DFT results

Sc7P3 (P6_3mc), (10-11) slab, terminated by Sc over 2 Sc and Sc2P2 by r2SCAN meta-GGA -> WF 2.99 eV
LaScGa2Al2 (P-3m1), (10-10) slab, terminated by a half layer of LaSc over GaAl by r2SCAN meta-GGA -> WF 2.97 eV
Sc3IrGa2 (P4/mmm), (100) slab, terminated by IrGa2 over 3 Sc by r2SCAN meta-GGA -> WF 4.38 eV
FePd5 (Cmmm), (001) slab, terminated by 3 Pd over FePd2 by r2SCAN meta-GGA -> WF 4.88 eV
ordered Hf0.125Ti0.875N (Fm-3m), (110) slab, terminated by HfTi3N4 over Ti4N4 by r2SCAN meta-GGA -> WF 3.04 eV
ErCu4Au (F-43m), (100) slab, terminated by a half layer of Cu over Au by r2SCAN meta-GGA -> WF 4.32 eV
FePSe (P2_1/c), (010) slab, terminated by PSe over Fe by r2SCAN meta-GGA -> WF 4.71 eV
Y3Mg3PtZn2 (P-62m), (11-20) surface, ending in 2 Mg over PtZn2 by r2SCAN meta-GGA -> WF 3.60 eV
LuCuIn (P-62m), (10-10) slab, terminated by a half layer of LuCuIn over In by r2SCAN meta-GGA -> WF 4.05 eV
PdSi3P4 (I-42m), (110) slab, terminated by PdSiP2 over Si2P2 by r2SCAN meta-GGA -> WF 5.05 eV
L21 Ni2ZrSn, (111) slab, terminated by a half layer of Sn over Ni by r2SCAN meta-GGA -> WF 4.67 eV
NbNiTe5 (Cmcm), (010) slab, terminated by Te over 4 Te by r²SCAN+rVV10 -> WF 4.90 eV
Nb4VSi3 (I4/mcm), (110) surface, ending in V2Si2 over 2 Nb by r2SCAN meta-GGA -> WF 4.57 eV
Zr6C2O3N (C2/m), (131) slab, terminated by Zr6C2O3N over Zr6C2O3N by r2SCAN meta-GGA -> WF 2.12 eV
L10 CuAu, (100) slab, terminated by Cu over Au by r2SCAN meta-GGA -> WF 4.19 eV
Ti5C4N (Immm), (010) slab, terminated by Ti5C4N over Ti5C4N by r2SCAN meta-GGA -> WF 4.00 eV
ZrRhSn (P-62m), (10-10) slab, terminated by Zr over Rh by r2SCAN meta-GGA -> WF 3.91 eV
ordered Sn0.125Ge0.875 (P-43m), (100) slab, terminated by 2 Ge over 2 Ge and 2 Ge by r2SCAN meta-GGA -> WF 4.61 eV
RhSn2 (I4/mcm), (110) slab, terminated by a half layer of Sn over Sn by r2SCAN meta-GGA -> WF 4.40 eV
Pt5Ga3 (Cmmm), (010) slab, terminated by a half layer of Pt over Ga by r2SCAN meta-GGA -> WF 4.54 eV
NiPtSb4 (P2/m), (110) slab, terminated by 2 Sb over NiPt by r2SCAN meta-GGA -> WF 4.80 eV
NiAs-type PtPb, (10-11) slab, terminated by Pt over Pb by r2SCAN meta-GGA -> WF 4.59 eV
CuGaTe2 (R3m), (10-11) surface, ending in Te over Ga by r²SCAN+rVV10 -> WF 5.68 eV
Ti4N5 (I4/m), (001) slab, terminated by Ti4N5 over Ti4N5 by r2SCAN meta-GGA -> WF 3.85 eV